First-principles data

At the r2SCAN + Boltzmann transport with a constant relaxation time level, Ni2HfSb [P63/mmc] (r2SCAN structure) (remark: this method missed its lab check on Hall coefficients for a constant mean free path; so anisotropic that a polycrystal's value can lie far from the mean) shows an ordinary weak-field Hall coefficient at 295 K (negative if electron-like) (field along a) of 3.93 ×10⁻¹⁰ m³/C, an ordinary weak-field Hall coefficient at 295 K (negative if electron-like) (field along c) of 8.42 ×10⁻¹⁰ m³/C and an ordinary weak-field Hall coefficient at 295 K (negative if electron-like) (averaged over directions) of 5.43 ×10⁻¹⁰ m³/C.
At the ωB97M-V//ωB97X-D3(BJ) level, gaseous SiH2(OEt)2 (name: diethoxysilane) shows a O 2p share of the orbital emptied by vertical ionization of 70 %, a H 1s share of the orbital emptied by vertical ionization of 16 %, a C 2p share of the orbital emptied by vertical ionization of 12 % and a root-mean-square radius of the orbital emptied by vertical ionization of 2.0 Å.
According to rev-vdW-DF2, SiHBr on Mo(110) (remark: this method missed its lab check; some starts fell apart, so it may be short-lived) has a formation energy (against SiH4(g), HBr(g) and H2(g)) of -2.73 eV.
At the a mean-field microkinetic model on r2SCAN+rVV10//rev-vdW-DF2 (worse than guessing on published processes) level, thermal ALD of Rh on Rh(111) from Rh(EtCp)(chd), then chd (doses: 10 Pa for 2 s then 100 Pa for 10 s, with 5 s purges, chd: 1,3-cyclohexadiene) (remark: this model missed its lab check; the model has no sink for the precursor's carbon, so any that stays limits growth; the slab's lower magnetic state isn't used; no growth of Rh; that may be false, as this functional puts deposition too far uphill) shows a net Rh growth per cycle (100 °C) of 0.00 atoms/nm².
At the RPBE//rev-vdW-DF2 level, CHCHN adsorbed on Si-terminated NiSi2(111) (remark: the same calculation in rev-vdW-DF2 missed its lab check) shows a formation energy (against CH4(g), NH3(g) and H2(g)) of 3.77 eV.
According to r2SCAN with HSE06 band edges, Si(i) in sapphire (alumina) (remark: a lower state may be missing; an unsure finite-size correction) has a zero phonon line (electron capture at charge +4) of 4.11 eV and a relaxation energy (electron capture at charge +4) of 3.61 eV.
At the ωB97M-V//ωB97X-D3(BJ) level, an intermediate of the gas-phase reaction Al(CH3CH(CH3)O)(CH3)2 + Si(OH)(OSiH3)3 → Al(CH3)2(OH) + Si(OSiH3)3(OCH(CH3)2) (singlet, with both the old and the new bonds; second reactant: a molecular model of a lone silanol; surface modeled: silica) (remark: not checked against measurements) shows an enthalpy at 298 K relative to the separated reactants of -116.9 kJ/mol.
According to LDA on r2SCAN+rVV10 geometries, an unsupported (111) nanosheet comprising 5 cationic layers of orthorhombic Pca21-Hf0.5Zr0.5O2 (polar axis c, Hf and Zr in alternate planes, at +3% biaxial strain, with 1 × (OH⁻ added on the positive face and H⁺ added on the negative face) per 48 Å² cell) (remark: not checked against measurements; sensitive to the arrangement of H) has a vacuum level at the polarization's positive face minus that at its negative face of 0.85 eV.
At the ωB97M-V/SMD//B3LYP-D4 level, the reaction intermediate for Si–O bond cleavage by F⁻ in Si(OH)3-OSi(OH)3 (SiO2 cluster model) in aqueous solution (3 further explicit waters, etchant at 1 mol/L, associative path; at this point: adduct) shows a Si-O Wiberg bond order (bond to the leaving group) of 0.53, an intrinsic atomic orbital charge on the central Si of 1.91 e, an intrinsic atomic orbital charge on the leaving O of -1.03 e and a Si-F Wiberg bond order (new bond) of 0.48.
According to HSE06 (partly with r2SCAN force constants) + T-matrix and Boltzmann transport, Sc on Mg's site in MgO [Fm-3m] (charge +1, no free-carrier scattering, 1e20 defects/cm³, 300 K, relaxation-time approximation) (remark: the same calculation in r2SCAN missed its lab check on dopants that give free carriers; the defect's scattering is probably a little low) has a phonon frequency (below which 50% of the heat is carried) of 6.0 THz and a phonon mean free path (below which 50% of the heat is carried) of 40 nm.
According to r²SCAN, interstitial H in amorphous In-Sn oxide (In:Sn = 9:1) (charge +1, as a hydroxyl whose O is bonded to In at 2.17 Å, In at 2.21 Å, In at 2.64 Å, with the next O 2.28 Å from H) (remark: a learned potential made the glass; this method's wavenumbers just missed their lab check) has a harmonic O-H stretch wavenumber of 3600 cm-1, a O-H bond length of 0.974 Å and a Bader charge of H of 0.60 e.
At the TASK on r2SCAN+rVV10 geometries level, a short-circuited Pt(111)/wurtzite AlN(0001)/Pt(111) capacitor (12 cation planes thick, fcc Pt strained to fit the film, abrupt single-domain model) (remark: the same calculation in HSE06 missed its lab check; an electrode reconstructed) shows an electron barrier (interface that the polarization points away from) of 4.38 eV, an electron barrier (interface that the polarization points toward) of 4.33 eV, a hole barrier (interface that the polarization points away from) of 1.63 eV and a hole barrier (interface that the polarization points toward) of 1.68 eV.